{"compound": "orthorhombic Fe₄Cs₂SbP₃", "space_group": "Amm2", "method": "PET-OMat-S (machine-learned potential)", "remark": "doubtful: the cell and its end members may not have kept one structure", "energy of mixing from CsFe2P2 and CsFe2Sb2 in the I4/mmm structure [meV/atom]": 29.08}
{"compound": "orthorhombic Fe₂CsSbP", "space_group": "Cmcm", "method": "AM05", "remark": "doubtful: it includes the strain energy of another functional's geometry", "energy of mixing from CsFe2P2 and CsFe2Sb2 in the I4/mmm structure [meV/atom]": 58.87}
{"compound": "orthorhombic Fe₄Cs₂Sb₃P", "space_group": "Amm2", "method": "AM05", "remark": "doubtful: it includes the strain energy of another functional's geometry", "energy of mixing from CsFe2P2 and CsFe2Sb2 in the I4/mmm structure [meV/atom]": 41.53}